Calculated properties

Calculations on Fe2CoNi (R-3m) with SevenNet-0 (machine-learned potential) yield a bulk modulus B_0 of 163 GPa.

Calculations on CdZn2Te3 (Cm) (44% unlike-species pairs, Cm ordering) with Stillinger-Weber (force field) yield a bulk modulus B_0 of 52 GPa.